Calculated properties

With HISS, we obtain for the (10-10) surface of CoPt2O6 in P-31m (13.2 Å film) (remark: doubtful) a calculated Eg of 0.5 eV.
Calculations on a (10-10)-oriented surface of Cd5Se6Zn in P31m (t_film = 19.1 Å) with r2SCAN yield a calculated Eg of 1.5 eV.
Calculations on a (10-11) film of Fr2BiF6 (about 8 Å thick (on the ordered crystal's own axes), with Br for the outermost F) with HISS yield a calculated Eg of 0.0 eV.
With vdW-DF3-opt2, we obtain for Pt3Ta5 in Cmmm a calculated Eg of 0.0 eV.
With HSE06, we obtain for a (10-10)-oriented surface of Al3RuTi2 in P6_3/mmc (t_film = 13.2 Å) a calculated Eg of 0.0 eV.
With HSEsol, we obtain for the (100) surface of GaAl4N5 in I-4 (10.4 Å film) a calculated Eg of 1.9 eV.
Calculations on a (1 1 0)-oriented surface of CN3Nb2Ti2 in P4mm (t_film = 4.3 Å) with r2SCAN yield a calculated Eg of 0.0 eV.
With optB88-vdW, we obtain for a (1 1 0)-oriented surface of NbPtSi in Pnma (t_film = 9.8 Å) a calculated Eg of 0.0 eV.
Calculations on a (0001)-oriented surface of Rh2Sc3 in P-3m1 (t_film = 5.5 Å) with r²SCAN+rVV10 yield a calculated Eg of 0.0 eV.
Calculations on a (11-20)-oriented surface of Co2Hf3NiSi3 in P3m1 (t_film = 3.9 Å) with r2SCAN yield a calculated Eg of 0.0 eV.
With r2SCAN, we obtain for a (10-10)-oriented surface of CaCu2Ge in P6_3/mmc (t_film = 3.6 Å) a calculated Eg of 0.0 eV.
With HSE06, we obtain for the (10-10) surface of IrAl2 in P-62m (6.1 Å film) a calculated Eg of 0.0 eV.
With PBEsol, we obtain for C3Nb3Ti in R3m a calculated Eg of 0.0 eV.
With r2SCAN, we obtain for AgCuGa2Pt4 in Cmmm a calculated Eg of 0.0 eV.
With HSE06, we obtain for PtSbSe in P3m1 a calculated Eg of 0.0 eV.
Calculations on a (1 0 0)-oriented surface of Al3PtTi2 in Cmmm (t_film = 9.5 Å) with PBEsol yield a calculated Eg of 0.0 eV.
Calculations on a (1 1 0)-oriented surface of Pd4RhSc5 in P4/mmm (t_film = 9.2 Å) with HSE06 yield a calculated Eg of 0.0 eV.
With B3PW91, we obtain for BaBrFN2Sr3 in P2/m a calculated Eg of 3.0 eV.
With HSE06, we obtain for a (1 1 0)-oriented surface of Ga2PdRu in Fm-3m (t_film = 10.7 Å) a calculated Eg of 0.0 eV.
With HSE06, we obtain for a (1 1 0)-oriented surface of MgTiZn2 in Fm-3m (t_film = 11.1 Å) a calculated Eg of 0.0 eV.
With HSE06, we obtain for a (1 1 0)-oriented surface of LaPt in Fm-3m (t_film = 4.2 Å) a calculated Eg of 0.0 eV. Experimentally, bulk LaPt (Cmcm) has a band gap of 0 eV (a metal, no gap).
Calculations on a two-dimensional crystal of Co2Se3Ti in P2_1/m (2-layer slab) with HSE06 (remark: doubtful) yield a calculated Eg of 0.4 eV.
With PBEsol, we obtain for a (0 0 1)-oriented surface of GaS8Ti4 in F-43m (t_film = 14.8 Å) a calculated Eg of 0.0 eV.
With BEEF-vdW, we obtain for a (101) slab of Au4Rh (approximately 10 Å thick, {531} in cubic notation, with platinum replacing the outermost gold) a calculated Eg of 0.0 eV.
With HSEsol, we obtain for a (0001) film of HfSi2 (about 11 Å thick, with V for the outermost Hf) a calculated Eg of 0.0 eV.
With rSCAN, we obtain for a two-dimensional crystal of CI2Y2 in R-3m (1 ML) a calculated Eg of 0.8 eV.
With PBEsol, we obtain for a (0 1 0)-oriented surface of Hf3In2PdPt2Zn in Amm2 (t_film = 12.9 Å) a calculated Eg of 0.0 eV.
With r²SCAN+rVV10, we obtain for Ga2GeTe in I-42d a calculated Eg of 0.6 eV.
With r²SCAN+rVV10, we obtain for a two-dimensional crystal of Cl6IrMn in C2 (1 ML) a calculated Eg of 0.2 eV.
Calculations on a (11-20)-oriented surface of AuFePt2 in R-3m (t_film = 4.1 Å) with HSE06 yield a calculated Eg of 0.0 eV.
Calculations on a (0 1 0)-oriented surface of BaCu2P4 in Fddd (t_film = 5.0 Å) with HSE06 yield a calculated Eg of 0.5 eV.
With HSE06, we obtain for a (1 0 1)-oriented surface of BPt2Rh4Sc2 in I4/mmm (t_film = 18.4 Å) a calculated Eg of 0.0 eV.